Simulation summary

Compound & Case & Theory & Remark & ²⁵Mg isotropic hyperfine coupling constant [MHz] & Anisotropic ²⁵Mg hyperfine coupling constant b (A∥ = a + 2b) [MHz] \\
\hline
cubic diindium trioxide & V$_{In}$-Mg$_{In}$, charge -1, spin 1/2, on the In site with 6 O at a mean 2.18 Å and the In site with 6 O at a mean 2.19 Å, about C1 symmetry, nucleus: Mg with 5 O at 2.05 to 2.15 Å, part of the defect, 2.52 Å from the atom with the most spin & r2SCAN on HSE06 geometries & the isotropic part lacks core polarization & 0.46 & -0.19 \\